Compound, Space group, Case, Theory, Remark, Result
tetragonal (P42/nmc) Hf0.5Zr0.5O2 with Ba on 3.12% of the cation sites and compensating vacancies on 1.56% of the O sites, -, "clamped to the polar phase's (001) plane at +2% biaxial strain, in its own lowest orientation, one quasi-random Zr16Hf15BaO63 cell", r2SCAN+rVV10, "not checked against measurements; the tetragonal cell is distorted, and is tetragonal only on average", average ion-clamped dielectric constant ε_∞ 4.80
low-cristobalite SiO2(101) carrying 4.9 single silanol (≡Si–OH) sites per nm², -, "etch step (*O)3ZrF + H2O(g) → (*O)2ZrF(OH)···*OH (H2O adding across the Zr-O back bond; Zr in place of the reacting Si atom), 1.63 nm² cell", RPBE//r2SCAN+rVV10, r2SCAN+rVV10 missed its lab check on barriers, ΔE‡ relative to the adsorbed reactants 0.80 eV; E_TS (relative to separated reactants) 0.33 eV; back-reaction barrier 0.12 eV
vacant O site near the interface of SiO2 on 4H-SiC (0001) and (000-1), -, "5.3 Å into the amorphous SiO2 from interface 2, the C face, (000-1), of 4H-SiC against SiO2, at a site bonded to 2 Si", HSE06, one site in one model; shallow levels aren't counted, most stable defect charge state at the valence-band edge of 4H-SiC 2 e; lowest-formation-energy charge state at the 4H-SiC conduction band minimum 0.00 e
reaction Rh(CH2CHCHCH2)(Cp)* → Rh(Cp)* + CH2CHCHCH2* on Rh(111), -, -, r2SCAN+rVV10//rev-vdW-DF2, this method puts whole depositions too far uphill; the slab's lower magnetic state isn't used, reaction energy at infinite separation of the adsorbed species -0.59 eV
formation of 2 CCC* from open-chain C6* on Al3Ta(110) with Al termination, -, chain-C6: a chain of bare carbon atoms, r2SCAN+rVV10//rev-vdW-DF2, not checked against measurements, reaction energy at infinite separation of the adsorbed species -2.58 eV
Si-face 4H-SiC(0001) with 1 ML of H in on-top sites, -, -, r2SCAN on r2SCAN+rVV10 geometries, -, high-frequency dielectric constant along the surface normal at the centre of a thin slab 6.7
first-order saddle point on the gas-phase potential energy surface for WCl5 + cyclo[OSiH2OSiH2OSiH2] → W(OSiH2OSiH2OSiH2Cl)Cl4, -, doublet path; second reactant: a molecular model of a siloxane ring of three Si; surface modeled: silica, ωB97X-D3(BJ), -, absolute value of the imaginary frequency 161 cm-1; net charge of the first reactant fragment from Hirshfeld population analysis 0.01 e; total spin population on the atoms of the first reactant 0.99
aqueous species Zn(C2H7NO)2(H2O)2²⁺, -, "octahedral, singlet, ligand bound by 2 alcohol OH and 2 amine N, protonated at coordinated alcohol O ×2; ligand, in any protonation state: ethanolamine", ωB97M-V/SMD//B3LYP-D4 with no outer waters, -, E_HOMO -10.442 eV; energy of the lowest unoccupied molecular orbital (which may be diffuse) 0.495 eV; solvation energy ΔE_solv in implicit solvent -804.3 kJ/mol; magnitude of the dipole moment with the center of mass as origin 0.70 D
palladium thallium hydride (Pd3TlH), "Pm-3m, cubic", r2SCAN structure, HSE06 + Boltzmann transport with a constant relaxation time, the same calculation in r2SCAN missed its lab check on Hall coefficients for a constant mean free path; the mean Hall coefficient's sign depends on the scattering that is assumed, "normal Hall coefficient at 295 K (low field, negative for n-type conduction) -7.20 ×10⁻¹⁰ m³/C"
an isolated pair of neutral B and W atoms, -, "lowest electronic state found, relative to the separate atoms", scalar-relativistic CCSD(T), not checked against measurements, interatomic potential at 0.15 Å 10802.4 eV; interatomic potential at 0.2 Å 5943.3 eV; interatomic potential at 0.25 Å 3612.5 eV; interatomic potential at 0.3 Å 2357.2 eV; interatomic potential at 0.35 Å 1599.8 eV; interatomic potential at 0.4 Å 1112.3 eV
reactant complex of the gas-phase oxidative addition Ir(Me-amd)(CO)2 + HCl → IrH(Me-amd)Cl(CO)2, -, "singlet; Me-amd: N,N'-dimethylacetamidinate", ωB97X-D3(BJ), -, relative entropy at 298 K and 1 bar (vs. separated reactants) -138.3 J/(mol K); net charge of the first reactant fragment from Hirshfeld population analysis 0.11 e
"GaAs(100)-(2×2), ending in As dimers with one H each", -, "etch step *AsH + HCl(g) → Cl (on 2 Ga) + *AsH-H (HCl splitting its H-Cl bond), 1.28 nm² cell", rev-vdW-DF2//r2SCAN+rVV10, not checked against measurements, "intrinsic barrier from the adsorbed state 0.78 eV; E_TS relative to the separated reactants 0.50 eV; transition-state energy relative to the final state, E_TS − E_FS 1.19 eV; effective barrier, defined as the largest rise from any state to a later state 0.78 eV"
freestanding (100)-oriented tetragonal HfO2 (P42/nmc) thin film with a thickness of 7 cation layers, -, "indexed on a 3.6 × 3.6 × 5.2 Å cell, bare", one-shot HSE06 on r2SCAN+rVV10 orbitals and geometries, not checked against measurements; the k-mesh can miss a band edge, "electron affinity from the bulk CBM, averaged over both surfaces 0.55 eV"
interstitial Ca atom in a-SiC:H with 42% H, -, "charge 0, mean over cells", DD-PBE0 on r2SCAN geometries, not checked against measurements; the glass is a bond-switching model; a lower path may be missing, barrier to diffuse 10 Å from its lowest-energy site 2.78 eV
bixbyite In2O3, -, "complex formed by an In-site vacancy and a Mg dopant on an In site, charge -1, spin 1/2, on the In site with 6 O at a mean 2.18 Å and the In site with 6 O at a mean 2.19 Å, about C1 symmetry, nucleus: O with 1 O at 1.31 Å and 1 In at 2.47 Å, with the most spin", HSE06, -, principal component of A(¹⁷O) with the smallest absolute value 38.4 MHz; ¹⁷O HFC principal value A_ii (second largest in magnitude) 43.0 MHz; ¹⁷O HFC principal value A_ii (greatest in magnitude) -230 MHz; core correction A_1c to the ¹⁷O Fermi-contact hyperfine coupling 75.3 MHz
(2×1)-reconstructed Ge(100) surface with each dimer atom capped by a single H, -, "ordered monolayer of the alkene C14H28 (Ge-H* + R-CH=CH2 → Ge-CH2CH2R*, R = dodecyl), 3.13 molecules per nm², 1 per cell", BEEF-vdW on rev-vdW-DF2 geometries, this kind of calculation missed its lab check; such changes were mostly too negative, coating-induced work function change Δφ from the vacuum level shift under flat-band conditions -0.70 eV
MoCl5 adsorbed on the Ru(0001)(2×2)-O surface with O in hcp hollows at 1/4 ML, -, "coverage 0.99 per nm², reacted: split into MoCl4 (on Ru) and Cl (on Ru), 1 Mo-Cl bond opened", vdW-DF2, not checked against measurements; other products may be lower, "adsorption energy with surface reaction, referenced to the gas-phase molecule (exothermic negative) -3.05 eV"
pristine (111) facet of Cu, -, "ordered monolayer of the phosphonic acid C18H39O3P (R-PO(OH)2 → RPO3H* + ½ H2, R = octadecyl), 5.21 molecules per nm², 2 per cell", r2SCAN+rVV10 on rev-vdW-DF2 geometries, this kind of calculation missed its lab check; such changes were mostly too negative, WF shift vs. uncoated substrate -1.10 eV
the gas-phase reaction Mg(OiPr)2 + H2O → Mg(OH)(OiPr) + iPrOH, -, -, ωB97M-V//PBE0-D3(BJ), not checked against measurements, ΔH(298 K) of reaction 0.2 kJ/mol; Gibbs free energy change of the reaction at 298 K and 1 bar -10 kJ/mol; Gibbs free energy change of the reaction at 500 K and 1 bar -19 kJ/mol; Gibbs free energy change of the reaction at 700 K and 1 bar -29 kJ/mol
gas-phase reaction C6H5NH2 + Si(NH2)(OSiH3)3 → NH3 + Si(OSiH3)3(NHC6H5), -, second reactant: a molecular model of an amino group on oxide; surface modeled: silicon oxynitride, PW6B95-D3(BJ)//ωB97X-D3(BJ), not checked against measurements, molar reaction enthalpy Δ_rH at T = 298 K -11.6 kJ/mol
gaseous W(PF3)5, -, -, ωB97M-V//PBE0-D3(BJ), -, electronic ground-state spin multiplicity 1
wurtzite-phase AlN (0001) layer between two grounded Ti (0001) contacts, -, "8 cation planes thick, hcp Ti strained to fit the film, single domain", PBEsol on r2SCAN+rVV10 geometries, the same calculation in r2SCAN+rVV10 missed its lab check; the electrode is strained by up to 5.9%; an interface reacted; includes any change in the interface's bonding, change in the interfacial barrier E_C − E_F on ferroelectric switching (P away from minus toward the electrode) -0.98 eV
gaseous TiCp2Cl, -, name: chlorobis(cyclopentadienyl)titanium, ωB97M-V without VV10//ωB97X-D3(BJ), not checked against measurements, electronic contribution to the mean static polarizability 21.8 Å³
threefold-coordinated Si atom bonded to two Ge and one Si close to the interface between a HfO2/SiO2 bilayer and Si0.75Ge0.25(001) epitaxially strained to Si, -, "0.6 Å into the Si0.75Ge0.25 from interface 4, the lower (001) face of Si0.75Ge0.25 against SiO2, total charge 0, reaction: Si-H → H in one of that atom's back bonds", r²SCAN, one path at one site in one model; the same calculation in HSE06 missed its lab check, "activation barrier in the forward direction 1.48 eV; back-reaction barrier, E_b,rev 0.21 eV; energy change of the reaction (products minus reactants) 1.27 eV"
"bare platinum(111) versus amorphous SiO2, OH coverage 4.1 nm⁻²", -, "initial uptake of HfCl4 after the inhibitor bis(dimethylamino)dimethylsilane (100 Pa; a layer with a one-molecule gap in each cell wherever it stays), precursor at 10 Pa", transition-state theory on rev-vdW-DF2//r2SCAN+rVV10 (no better than guessing on published processes), "this method missed its lab check on sticking probabilities; first steps on ideal surfaces, not a film's selectivity; one patch of a glass that a learned potential made; the slab has a lower form; this approach missed its lab check on selectivity; uptake on Pt(111) may be too high; uptake on SiO2 may be too high", log10[uptake rate on Pt(111) / uptake rate on SiO2] at 150 °C 2.3; log10[uptake rate on Pt(111) / uptake rate on SiO2] at 250 °C 2.8
"a rearranged form of fluorinated wurtzite ZnO(10-10), with F, after adsorbing 4.5 HF per nm²", -, 1.34 nm² cell, r2SCAN+rVV10, "a rebuilt layer, which a real surface needn't reach", "pre-modification mean Bader charge of surface O that becomes bonded to 1 added H -1.27 e; mean net atomic charge (Bader) after modification, surface O with 1 added H neighbours -1.25 e; initial mean bond distance to back-bonded Zn neighbors, intact bonds, for surface O that takes up 1 added H 1.944 angstrom; avg. O-Zn back bond length, modified surface, intact bonds, surface O with 1 added H 2.019 angstrom"
polar Pca2₁ phase of HfO2 doped with N on 3.12% of anion sites and compensated by vacancies on 1.56% of O sites, -, "(111) film at 0% biaxial strain, Hf32O61N2 cell, single domain, axis 1 the long one and 3 along the polarization as counted from fluorite", PBEsol, not checked against measurements, "d33,f (clamped film, out-of-plane) -1.39 pm/V"
gas-phase dissociation AlH(SMe) → Al(SMe) + H, -, -, CCSD(T)//ωB97X-D3(BJ), not checked against measurements, bond dissociation energy D_0 1.79 eV
first transition state in the aqueous cleavage of the B-O bond of B(OH)2-OSi(OH)3 (a cluster model of borosilicate glass) by HF, -, "3 further explicit waters, etchant at 1 mol/L, associative path; at this point: B-F forms and H transfer", B3LYP-D4/C-PCM, -, B-O bond distance (bond to the leaving group) 1.394 angstrom; absolute value of the imaginary frequency 355 cm-1; interatomic distance r(B-F) for the developing bond 1.950 angstrom; forming bond–leaving group bond angle 99 degrees
lone antimony atom on a free-standing one-layer 1H-WS2 membrane with one missing S atom in the top face, -, where it lands from above, r2SCAN+rVV10, this method missed its lab check, height relative to the layer mid-plane (negative below) 2.08 angstrom
Ag, "Fm-3m, cubic", "substitutional In-Pt pair (both on Ag sites), 108-site supercell, 4.14 Å apart, on lattice sites 4.11 Å apart, sharing 4 host neighbours", r²SCAN, -, nearest Pt–Ag separation 2.88 angstrom; distance of the platinum atom from its nominal lattice position 0.02 angstrom
pair of neutral He and Pd atoms in vacuum, -, "lowest electronic state found, head-on collision, by centre-of-mass energy", scalar-relativistic Hartree-Fock, not checked against measurements, minimum interatomic separation R_min in a collision at 1 eV 1.629 angstrom; minimum interatomic separation R_min in a collision at 3 eV 1.354 angstrom; minimum interatomic separation R_min in a collision at 10 eV 1.092 angstrom; minimum interatomic separation R_min in a collision at 30 eV 0.860 angstrom; minimum interatomic separation R_min in a collision at 100 eV 0.622 angstrom; minimum interatomic separation R_min in a collision at 300 eV 0.4409 angstrom